the pre-reaction adduct of MoOCl3 and (CH3)3CNH2 on the gas-phase protolysis path yielding MoO((CH3)3CNH)Cl2 + HCl (total electron spin 1/2) was studied in ωB97X-D3(BJ), where its entropy minus the summed entropies of the isolated reactants, all at 1 bar and 298 K equals -199.4 J/(mol K), its net charge of the first reactant fragment from Hirshfeld population analysis equals -0.28 e and its net spin population on the first reactant fragment equals 0.98. A Co-for-Zn substitution in zinc-blende ZnTe (N↑ − N↓ equivalent to 3 μB at q = 0 and 2 μB at q = -1) was studied in HISS (remark: such barriers missed their lab check, and real ones can be far lower), where its Marcus barrier for electron capture in charge state 0 equals 0.85 eV. Within harmonic transition-state theory on rev-vdW-DF2, the reaction HCl* + O* → OH* + Cl* on Si-terminated PtSi(011) (axes b < a < c) (remark: this method missed its lab check on barriers; the surface itself rearranges) is found to have a log10 of the forward rate coefficient in s⁻¹ per surface site at 200 °C, for unit coverages of the reactants of 8.9, a log10 of the forward rate coefficient in s⁻¹ per surface site at 300 °C, for unit coverages of the reactants of 9.4, a log10 of the forward rate coefficient in s⁻¹ per surface site at 400 °C, for unit coverages of the reactants of 9.7 and a log₁₀(k_−1/s⁻¹), reverse step, per site with θ = 1 for each reacting adsorbate, T = 300 °C of -10.0. Within HSE06, interstitial H neighboring a missing O atom in zircon (ZrSiO4) (charge 0, spin 1/2, about Cs symmetry, nucleus: O with 1 Si at 1.63 Å and 2 Zr at 2.09 to 2.27 Å, 5.83 Å from the atom with the most spin) (remark: this charge is never the stable one) is found to have a principal component of A(¹⁷O) with the smallest absolute value of -9.19 MHz, an intermediate-magnitude principal value of the ¹⁷O hyperfine tensor of -9.43 MHz, a ¹⁷O principal hyperfine coupling constant (largest in magnitude) of -11.2 MHz and a core spin-polarisation contribution to A_iso(¹⁷O) of 0.02 MHz. Within rev-vdW-DF2, cyclo[CH(CH3)CH2CH2CH2CH2] adsorbed on Ir(100) (remark: this method missed its lab check) is found to have an E_ads (negative if bound) of -0.83 eV and a formation energy with CH4(g) and H2(g) as reference states of 3.17 eV. An ordered monolayer of the alkyne C8H6 (R-C≡CH → RCC* + ½ H2, R = phenyl) on clean tantalum (110) surface was studied in optB88-vdW on rev-vdW-DF2 geometries (remark: not checked against measurements; a small difference, which magnifies errors), where its ΔE per added molecule (3.72 → 4.35 molecules/nm², ΔE < 0 favorable) equals -4.2 eV and its ΔE per added molecule (4.35 → 5.21 molecules/nm², ΔE < 0 favorable) equals -1.7 eV. perovskite BaZrO3 with 2 Ta for Zr and 1 Ba vacancy in 8 formula units (lowest arrangement found, stress-free, space group R-3m, pseudocubic axes a ≤ b ≤ c, single domain at 0 K and fixed strain) was studied in LDA (remark: not checked against measurements), where its differential permittivity along c averaged over fields from −1 to +1 MV/cm equals 58.6, its Pc(Ec = 1 MV/cm) − Pc(0) for a field along c equals 5.10 μC/cm2 and its energy-storage density W at E = 1 MV/cm (E ∥ c) equals 2.54 J/cm³. Within r²SCAN+rVV10, polar orthorhombic (Pca21) ZrO2 with La on 6.25% of the cation sites and compensating vacancies on 1.56% of the O sites ((111) film at -2% biaxial strain, one quasi-random Zr30La2O63 cell, uniform polarization reversal with the polar and spacer layers swapping roles) (remark: this method missed its lab check; real films switch at far lower fields) is found to have a homogeneous-switching coercive field from the path's steepest slope, forward of 5.9 MV/cm and an intrinsic coercive field for backward switching, from the steepest slope of the energy path of 2.8 MV/cm. A Si atom (bonded to 3 O at 1.62 to 1.64 Å and 1 Si at 2.43 Å; 1.4 Å from the defect's centre; 3.6 Å into the amorphous SiO2 from the interface) at an O vacancy (charge 0; 3.4 Å into the amorphous SiO2 from the interface) in a stack of SiO2 on Si(110) was studied in r²SCAN ΔSCF on HSE06 geometries (remark: atoms' shifts narrowly missed their lab check; one small model of the interface; the frozen core made Si's shifts 12% too large in test molecules), where its ΔEB(Si 2p) relative to the same atom in the defect-free system equals -0.66 eV. Cl trapped at a vacancy of N in Ti2N (dititanium nitride) (space group P4_2/mnm, No. 136) was studied in r²SCAN (remark: not checked against measurements; the lowest interstitial has a host atom off its site, which may take a high barrier to reach; in the undisturbed crystal it would dissolve less, bind to vacancies more strongly and perhaps move faster), where its log₁₀ cv for 50% Cl trapping at 100 °C (cv in vacancies per host atom) equals -25.4, its log₁₀ cv for 50% Cl trapping at 400 °C (cv in vacancies per host atom) equals -13.9 and its log₁₀ cv for 50% Cl trapping at 800 °C (cv in vacancies per host atom) equals -8.5. germanium-doped cubic BN (space group F-43m), 3.12% B-site substitution, 2.7×10²¹ cm⁻³ (periodic arrangement of neutral dopant atoms, cell size and shape as in the undoped r2SCAN bulk) was studied in r²SCAN (remark: not checked against measurements), where its direction-averaged linear strain of the lattice at zero stress equals 0.914 %, its Δa/a per unit doping concentration equals 3.44 Å3 and its calculated lattice-strain component of ΔEg upon doping equals -0.036 eV. The reaction 1/2 H2(g) → H(surface) on H-adsorbed Ag(111) (θ = 20.8 H/nm², initially adsorbate-free surface) (periodic surface cell, 0.86 nm² in area) was studied in rev-vdW-DF2//r²SCAN+rVV10 (remark: r2SCAN+rVV10 missed its lab check; a rebuilt layer, which a real surface needn't reach), where its mean reaction energy between zero coverage and this coverage equals 0.36 eV and its mean reaction energy between 13.9 nm⁻² and this coverage equals 0.55 eV. The band of the O-H stretch of OH bonded to Hf (the 3rd highest in wavenumber of 3 such; one mode per cell) at the reacting site before the step Hf-O-H* + ZnEt2 → Hf-O-ZnEt* + C2H6 (earlier: HfCl4 binds at O-H and loses Cl as HCl, then H2O replaces the grafted group's Cl with OH, releasing HCl (three times)) on SiO2(101) (α-cristobalite, 4.9 single silanols/nm²) (computational cell 1.6 nm² in area) was studied in r²SCAN+rVV10, where its mean bond distance of the stretching bonds equals 0.962 Å and its Cartesian interatomic force constant along the bond equals 49.6 eV/Å². Within r²SCAN, interfacial Zn in the Cu(111)/TaN(111) coincidence cell (rocksalt TaN terminated by Ta) (most stable site, solute coverage 1 atom per 0.72 nm², 13:9 coincidence cell, 13.9° rotation, TaN strained -2.3% and -2.3%) (remark: an idealized interface, with no sites tried inside the TaN; the partner has distorted) is found to have a nearest Cu neighbor distance of the Zn solute of 2.55 Å, a QTAIM charge of the Zn solute of 0.23 e and a Voronoi volume of the Zn solute of 12.0 Å3. SiH2I2 on I-precovered (5.1 I/nm²) Ru/Si-terminated CsCl-type RuSi(110) (slab area 0.97 × 10⁻¹⁴ cm² per cell) was studied in rev-vdW-DF2 (remark: this method missed its lab check on clean surfaces; it may split as it lands; it binds differently on the clean surface), where its weakening of adsorption relative to the clean surface (positive if weaker) equals 1.35 eV. Within rev-vdW-DF2, the loss of one H atom from adsorbed CH3CH2OH to the Ru(0001) surface, leaving CH3CHOH* and H*, at a CH3 precoverage of 5.9 per nm² (slab area 1.02 × 10⁻¹⁴ cm² per cell) (remark: not checked against measurements) is found to have a ΔEr (each adsorbed species calculated separately) of -0.03 eV. Within RPBE//rev-vdW-DF2, the reaction 3 WO2Cl2(g) + 2 CH3CH2I(g) → W(s) + 2 WOCl3(g) + 4 CO(g) + 4 H2(g) + 2 HI(g) (remark: this method missed its lab check, putting depositions too far uphill) is found to have a ZPE-uncorrected reaction energy (electronic energies only) of 10.09 eV, a ΔrG at 200 °C, pi = 1 bar for every gas of 4.24 eV, a ΔrG at 300 °C, pi = 1 bar for every gas of 3.26 eV and a ΔrG at 400 °C, pi = 1 bar for every gas of 2.27 eV. Within r²SCAN+rVV10, the band of the Hf-Cl stretch of Cl bonded to Hf (the lower in wavenumber of 2 such; one mode per cell) at the reacting site after the step N-H* + HfCl4 → N-HfCl3* + HCl on (NH2 + H)/Si(100)-(2×1) with one pair on every dimer and all pairs oriented alike along the row (computational cell 1.2 nm² in area) (remark: the product may have lower forms; less sure, as it couples to atoms that were held) is found to have a harmonic vibrational wavenumber ν̃ of 307 cm-1 and a harmonic frequency with H replaced by D of 300 cm-1. A missing O atom neighboring a Ca-for-Y substitution in cubic yttrium sesquioxide (charge 0, spin 1/2, on the Y site with 6 O at a mean 2.28 Å, about C1 symmetry, nucleus: O with 4 Y at 2.25 to 2.32 Å, 4.54 Å from the atom with the most spin) was studied in HSE06, where its principal component of A(¹⁷O) with the smallest absolute value equals -6.91 MHz, its intermediate-magnitude principal value of the ¹⁷O hyperfine tensor equals -7.07 MHz, its ¹⁷O principal hyperfine coupling constant (largest in magnitude) equals -14.1 MHz and its core spin-polarisation contribution to A_iso(¹⁷O) equals 1.53 MHz. Within r²SCAN+rVV10, a C atom (bonded to 3 H and C; one of 9 alike) of intact adsorbed Ta(NtBu)(NEt2)3 on bare β-Si3N4(0001) (coverage 0.67 per nm²) (remark: the surface is metastable, as it has a lower form) is found to have an internuclear distance of the carbon-hydrogen bond of 1.09 Å, a C–C bond length of 1.51 Å and a height above the topmost non-hydrogen atom of the adsorbate-free surface of 2.8 Å. Within r²SCAN, an In atom (bonded to 5 O; to 6 O without the defect; 2.60 Å from the defect) at an O vacancy (charge +2; the missing O was bonded to 3 In and 1 Zn; nearest metals Zn at 2.0 Å, In at 2.4 Å, In at 2.5 Å, In at 2.6 Å and In at 3.3 Å) in a-In-Zn-O (cation ratio In:Zn = 2:1) (remark: such values missed their lab check, which had only other elements; a learned potential made the glass) is found to have a nuclear quadrupole interaction constant C_Q(¹¹⁵In) of 368 MHz and an asymmetry ηQ of the quadrupole coupling tensor of 0.47. Within r²SCAN, a native Ga interstitial neighboring an In-for-Ga substitution in β-gallium sesquioxide (+3 charge state, on two gallium sites, the first with 4 oxygen neighbors at 1.84–1.87 Å, the second with 6 at 1.94–2.07 Å) is found to have a ⟨q_Bader⟩ over 2 O atoms at 4.9 Å from the defect centre of -1.29 e. An Ir-for-W substitution in WN (tungsten mononitride) (space group Pm-3m, No. 221) was studied in r²SCAN, where its Bader charge on Ir equals 0.51 e, its μ(Ir) equals 0 μB, its defect relaxation volume equals -0.8 Å3 and its shortest Ir-N interatomic distance equals 2.03 Å. Within binary-encounter-Bethe (BEB) theory on G0W0 levels//ωB97X-D3(BJ), gaseous RuCpMe(CO) (name: carbonyl(cyclopentadienyl)(methyl)ruthenium) (remark: not checked against measurements) is found to have a total electron ionization cross section at 50 eV of 24.1 Å², a total electron ionization cross section at 70 eV of 25.4 Å², a total electron ionization cross section at 100 eV of 24.7 Å², a total electron ionization cross section at 200 eV of 19.7 Å², a total electron ionization cross section at 500 eV of 11.7 Å² and a total electron ionization cross section at 1000 eV of 7.10 Å².